First-principles data

Q: What does DFT (r2SCAN) give for Fe3Ni4Ga (space group I4/mmm)?
A: The heat of formation is -0.16 eV per atom.

Q: What does DFT (r2SCAN) give for orthorhombic Rh₅Mo (space group Cmmm)?
A: The heat of formation is -0.18 eV per atom.

Task: estimate the DFT (r2SCAN) result for rhombohedral Ta₃ZrCa₄N₈ (space group R3̄m).
Answer: heat of formation -1.52 eV per atom

Q: What does DFT (r2SCAN) give for hexagonal AlCuTi₄N₂ (space group P6̄m2)?
A: The heat of formation is -1.14 eV per atom.

Task: estimate the DFT (r2SCAN) result for orthorhombic GaIn₂Ag₃ (space group Cmcm).
Answer: heat of formation 0.02 eV per atom

Task: estimate the r2SCAN+rVV10 result for monoclinic CeNa₂SbTe₄ (space group P2/m).
Answer: heat of formation -1.04 eV per atom

Task: estimate the DFT (r2SCAN) result for Ag3B6O10I (space group Pnma).
Answer: heat of formation -2.01 eV per atom

Task: estimate the DFT (r2SCAN) result for rhombohedral Al₇Ni₂Sc₃ (space group R3̄m).
Answer: heat of formation -0.57 eV per atom

Task: estimate the DFT (r2SCAN) result for trigonal ordered ZrNi₂In₀.₅Ga₀.₅ (space group P3̄m1).
Answer: heat of formation -0.50 eV per atom

Q: What does r2SCAN+U give for FeMoO4 (space group P21/c)?
A: The heat of formation is -1.83 eV per atom.
In experiments on FeMoO4 (phase not stated), the formation enthalpy is -257 kcal/mol, or -1.86 eV/atom (298 K).

Q: What does r2SCAN+rVV10 give for orthorhombic AuGeTe (space group Pmn2₁)?
A: The heat of formation is -0.02 eV per atom.

Q: What does DFT (r2SCAN) give for BaSr4Ti5O15 (space group P4/mmm)?
A: The heat of formation is -3.44 eV per atom.

Task: estimate the r2SCAN+rVV10 result for hexagonal HoNdH₂Cl₄ (space group P6̄m2).
Answer: heat of formation -2.10 eV per atom

Q: What does DFT (r2SCAN) give for monoclinic V₂Hf₂C₃ (space group C2/m)?
A: The heat of formation is -0.84 eV per atom.

Q: What does r2SCAN+rVV10 give for cubic K₃SeF (space group Pm3̄m)?
A: The heat of formation is -1.98 eV per atom.

Task: estimate the DFT (r2SCAN) result for orthorhombic LaAs₃O₉ (space group Cmcm).
Answer: heat of formation -1.77 eV per atom

Task: estimate the r2SCAN+rVV10 result for r-BN (space group R3m).
Answer: heat of formation -1.41 eV per atom
When BN (R3m) is measured, the formation enthalpy is -247.6 kJ/mol (r-BN (rhombohedral), 298 K, derived from measured w-BN to r-BN transformation enthalpy, transformation enthalpy calorimetry).

Q: What does DFT (r2SCAN) give for tetragonal Au₂Cs₄Te (space group I4̄2d)?
A: The heat of formation is -0.71 eV per atom.

Task: estimate the DFT (r2SCAN) result for orthorhombic Sr₃BCNCl₂ (space group Pnma).
Answer: heat of formation -1.57 eV per atom

Q: What does DFT (r2SCAN) give for Mg4Ir2Au (space group I4/mmm)?
A: The heat of formation is -0.39 eV per atom.

Task: estimate the DFT (r2SCAN) result for cubic AuPd₂Mn (space group Fm3̄m).
Answer: heat of formation -0.34 eV per atom

Q: What does r2SCAN+rVV10 give for triclinic C₄H₁₃GaN₂ (space group P1̄)?
A: The heat of formation is -0.13 eV per atom.

Task: estimate the DFT (r2SCAN) result for ScCoP (space group Pnma).
Answer: heat of formation -1.15 eV per atom

Task: estimate the DFT (r2SCAN) result for tetragonal ZnAgCu₂Mg₂Sc₂ (space group P4̄m2).
Answer: heat of formation -0.24 eV per atom

Q: What does r2SCAN+rVV10 give for monoclinic YSm₂Rb₃Te₆ (space group C2/m)?
A: The heat of formation is -1.67 eV per atom.

Task: estimate the r2SCAN+rVV10 result for C3H2N6O2 (space group P212121).
Answer: heat of formation 0.18 eV per atom

Q: What does r2SCAN+U+rVV10 give for orthorhombic Ga₂MnCl₄ (space group Pbam)?
A: The heat of formation is -1.10 eV per atom.

Q: What does DFT (r2SCAN) give for trigonal RuAlBaO₆ (space group P312)?
A: The heat of formation is -2.04 eV per atom.

Task: estimate the DFT (r2SCAN) result for CeSi3N5 (space group P212121).
Answer: heat of formation -1.45 eV per atom

Q: What does DFT (r2SCAN) give for IrPdAl2 (space group P4/mmm)?
A: The heat of formation is -0.96 eV per atom.

Task: estimate the r2SCAN+rVV10 result for monoclinic SnZn₃K₂As₄ (space group Cm).
Answer: heat of formation -0.45 eV per atom

Task: estimate the DFT (r2SCAN) result for orthorhombic TiCa₅N₄F₂ (space group Amm2).
Answer: heat of formation -1.97 eV per atom